Calculated properties

Within r2SCAN, VB2 on Cd2SeTe(001) is found to have an interfacial energy of 1.85 J/m2. ScGe on InAlAs2(001) was studied in r2SCAN, where its interfacial energy equals 0.05 J/m2. a crystalline Ti3NbC4 gate electrode on amorphous Al2O3 was studied in r2SCAN with HSE06 band edges (remark: a learned potential made the glass; doubtful), where its barrier height ΦBp equals 3.875 eV. Within r2SCAN+rVV10, tetragonal ZrH2 (101)/cubic CsF (100) (remark: this method failed a lab check: work of separation) is found to have an interface separation energy of 0.44 J/m2. Within r2SCAN+rVV10, scheelite CaWO4 (112)/hexagonal CdS (11-20) is found to have an interface separation energy of 0.66 J/m2, a minimum distance across the interface d_min of 2.28 Å and an interface dipole Δ of 0.02 eV. Within r2SCAN+rVV10 with HSE06 band edges, cubic Gd2O3 (110) on top of zinc-blende ZnTe (110) (remark: 4f levels left out) is found to have a valence band step from ZnTe to Gd2O3 of -1.42 eV and a conduction band step from ZnTe to Gd2O3 of 1.94 eV. Be in contact with β-Ga2O3 (100) was studied in r2SCAN, where its interfacial energy equals -3.39 J/m2. tetragonal CaHCl (001)/rhombohedral KLaO2 (10-14) was studied in r2SCAN+rVV10, where its interface separation energy equals 0.35 J/m2, its minimum distance across the interface d_min equals 3.13 Å and its interface dipole Δ equals 0.34 eV. cubic Fe (110)/wurtzite-derived Mg2PN3 (100) was studied in r2SCAN+rVV10 (remark: this method failed a lab check: work of separation), where its interface separation energy equals 1.60 J/m2. Within r2SCAN+rVV10 with HSE06 band edges, the Sn (100)–Nb2O5 (110) (B-type pentoxide type) interface is found to have a barrier height ΦBn of 1.00 eV. the amorphous Er0.6Sc0.4O1.5/InAlAs2 interface was studied in r2SCAN (remark: a learned potential made the glass; this method failed its lab check), where its mass density of the insulator equals 6.895 g/cm3 and its electronic contribution to the insulator's dielectric constant equals 3.907. wolframite InNbO4 (110) on top of cubic CsF (110) was studied in r2SCAN+rVV10 with HSE06 band edges, where its valence band step from CsF to InNbO4 equals 0.79 eV and its conduction band step from CsF to InNbO4 equals -1.69 eV. cubic SrHg (110)/orthorhombic InOF (100) was studied in r2SCAN+rVV10, where its minimum distance across the interface d_min equals 2.31 Å and its interface dipole Δ equals -2.59 eV. 4H-CdBr2 (0001) [4H polytype]/rhombohedral Al2O3 (0001) was studied in r2SCAN+rVV10, where its interface separation energy equals 0.33 J/m2, its minimum distance across the interface d_min equals 2.64 Å and its interface dipole Δ equals -0.54 eV. orthorhombic Ni2Ge (001)/hexagonal VP (10-10) was studied in r2SCAN+rVV10, where its interface separation energy equals 3.54 J/m2, its minimum distance across the interface d_min equals 2.10 Å and its junction contact potential equals -0.16 eV. IrO2 in contact with Ga2AsP (001) was studied in r2SCAN, where its interfacial energy equals -0.77 J/m2. Within r2SCAN, Nb3Se4 in contact with AlGaAs2 (110) is found to have an interfacial energy of 0.81 J/m2. the orthorhombic Cu2SnTe3 (121)/monoclinic Nb2O5 (100) contact was studied in r2SCAN+rVV10 with HSE06 band edges (remark: this method failed a lab check: a barrier's change between two metals on one substrate), where its barrier height ΦBn equals 0.20 eV and its barrier height ΦBp equals 3.91 eV. Within r2SCAN with HSE06 band edges, Er3Si5 on ZnS(110) (remark: this method failed a lab check: a barrier's change between two contacts on one III–V crystal; this method failed a lab check: a barrier's change between two nitrides or other such compounds on Si or Ge; 4f levels left out) is found to have a barrier height ΦBn of 1.15 eV and a barrier height ΦBp of 2.21 eV. the amorphous Y0.7Si0.3O1.41N0.16/SiGe3 interface was studied in r2SCAN (remark: a learned potential made the glass; this method failed its lab check), where its mass density of the insulator equals 4.340 g/cm3 and its electronic contribution to the insulator's dielectric constant equals 3.483. the Sc (0001)–ReB2 (10−10) (rhenium diboride type) interface was studied in r2SCAN+rVV10, where its interlayer distance at the interface equals 1.90 Å. cubic BaMoO3 (111)/monoclinic AlGa3N4 (010) [wurtzite (11-20)] was studied in r2SCAN+rVV10, where its minimum distance across the interface d_min equals 1.86 Å and its interface dipole Δ equals -0.16 eV. Within r2SCAN+rVV10 with HSE06 band edges, I4/m Ti5Te4(100) on I-43d Sc4C3(110) (remark: this method failed a lab check: a barrier's change between two metals on one substrate) is found to have a barrier height ΦBn of 0.85 eV and a barrier height ΦBp of 0.11 eV. crystalline PtZn on amorphous ZrO2 with 4.5 O/nm² between them was studied in r2SCAN (remark: a learned potential made the glass; this method failed its lab check), where its effective workfunction Φ_eff equals 5.116 eV.